DFT results

- gas-phase reaction Sc(NEtMe)3 + H2O → Sc(NEtMe)2(OH) + HNEtMe: ωB97M-V (remark: not checked against measurements; the saddle lies below the separated products; the reactants first form a complex; the barrier from the reactants' complex may be much higher) activation enthalpy at 298 K (one step, from separated reactants) -89.3 kJ/mol, Gibbs energy of activation at 298 K and 1 bar (one step, from separated reactants) -43 kJ/mol, Gibbs energy of activation at 500 K and 1 bar (one step, from separated reactants) -11 kJ/mol, Gibbs energy of activation at 700 K and 1 bar (one step, from separated reactants) 22 kJ/mol, activation entropy at 298 K and 1 bar (one step, from separated reactants) -155 J/(mol K)
- gaseous YH, name: yttrium monohydride: binary-encounter-Bethe (BEB) theory on Hartree-Fock orbitals with an ωB97M-V threshold (remark: not checked against measurements; Hartree-Fock's electronic state may differ from DFT's) peak total electron-impact ionization cross section 7.47 Å², electron energy at the peak of the ionization cross section 34 eV
- an N vacancy near the interface of Si3N4 on Si(001), 2.3 Å into the amorphous Si3N4 from interface 2, at a site bonded to 3 Si, Fermi level at the VBM of Si, against N2 molecules: r2SCAN (remark: one site in one model; includes a wider rearrangement of the stack; not checked against measurements) formation energy (charge +1) 3.11 eV
- V_O + Cl near the interface of a-HfO2 on a-In2O3, within non-crystalline In2O3, 2.4 Å from interface no. 1: HSE06 (remark: one site in one model) net spin moment (charge state +2) 1 μB, length of the Cl atom's shortest bond, to In (charge state +2) 2.552 Å, intrinsic atomic orbital (IAO) charge of the Cl atom (charge state +2) -0.11 e, largest Hirshfeld spin of one atom, on O (charge state +2) 0.72 μB
- bare Cu(100), ordered monolayer of the thiol C12H10S (R-SH → RS* + ½ H2, R = biphenyl-4-yl), 4.51 molecules per nm², 2 per cell: optB88-vdW on rev-vdW-DF2 geometries (remark: not checked against measurements; noisy by about 0.05 eV) work function of the uncoated surface 4.83 eV
- orthorhombic Pca2₁ HfO2, (111) thin film under -2% biaxial strain: HSE06 on r²SCAN+rVV10 geometries (remark: not checked against measurements) theoretical band gap 6.2 eV
- dissociative electron attachment to gas-phase ZrHF yielding F⁻ and ZrH: PBE0-D3(BJ)//ωB97X-D3(BJ) (remark: not checked against measurements; a ground state's spin is unsure) thermochemical threshold energy at 0 K 3.38 eV
- otherwise H-covered Si0.75Ge0.25(001)-2×1, strained to the lattice of Si (−1.0%), reaction SiH2Cl2(g) → SiH2Cl* + Cl* (dissociative adsorption) at the two atoms of one dimer (bare Ge and bare Ge), 2.36 nm² cell: transition-state theory on HSE06-D3(BJ)//r²SCAN+rVV10 with a ωB97M-V cluster correction (remark: r2SCAN+rVV10 missed its lab check on barriers; one random arrangement of the alloy) log10 of the rate constant of crossing the barrier in s⁻¹ (from the adsorbed state, 800 °C) 9.7, log10 of the rate constant of crossing the barrier in s⁻¹ (from the adsorbed state, 1000 °C) 10.0
- the reaction CH2NH* → CHNH* + H* on Si-terminated Mo5Si3(110): r²SCAN+rVV10//rev-vdW-DF2 (remark: not checked against measurements) reaction energy (each species adsorbed separately) 0.20 eV
- amorphous oxide with a metal composition of In:Ga:Zn = 4:2:3, O atom (bonded to 2 In and 1 Zn; 3.66 Å from the defect) at an O vacancy (charge +2; the missing O was bonded to 3 In and 1 Ga; nearest metals In at 2.0 Å, In at 2.4 Å, In at 2.7 Å, Ga at 2.9 Å and In at 3.2 Å): r2SCAN (remark: such values missed their lab check; a learned potential made the glass) quadrupole coupling C_Q of ¹⁷O 4.55 MHz, field-gradient asymmetry η 0.50
- a-InGaZnO4 model prepared by cooling at 3 K/ps, O atom (of a hydroxyl; neighbours In at 2.11 Å (which has 6 O), In at 2.14 Å (6 O); H at 0.980 Å; 0.98 Å from the defect) at interstitial H (charge +1; as a hydroxyl; nearest metals In at 2.6 Å, Zn at 2.6 Å, In at 2.6 Å, Ga at 2.7 Å and Zn at 2.9 Å): HSE06 on r²SCAN geometries (remark: such values missed their lab check; a learned potential made the glass; includes a lasting rearrangement of the glass; the sign means little, as η is near 1) quadrupole coupling C_Q of ¹⁷O 6.82 MHz, field-gradient asymmetry η 0.70
- gas-phase reaction Ti(C5Me5)(OMe)3 + H2 → Ti(C5Me5)H(OMe)2 + MeOH: transition-state theory on r²SCAN-D4//PBE0-D3(BJ) (remark: not checked against measurements; the saddle lies below the separated products) log10 of the rate per molecule in s⁻¹ under 100 Pa of the co-reactant (200 °C) -10.2, log10 of the rate per molecule in s⁻¹ under 100 Pa of the co-reactant (300 °C) -7.8, log10 of the rate per molecule in s⁻¹ under 100 Pa of the co-reactant (400 °C) -6.1